Computed values

r2SCAN+rVV10 run on tetragonal zirconia-type ZrO2(001) covered by Ca(111) finished: interface spacing = 1.83 Å
r2SCAN+rVV10 run on Mo2N(001) covered by AgMg(110) finished: interface spacing = 2.32 Å
r2SCAN+rVV10 run on rutile-type TiO2(110) covered by V(110) finished: interface spacing = 1.17 Å
r2SCAN+rVV10 run on CaF2(111) covered by Cu(001) finished: interface spacing = 2.37 Å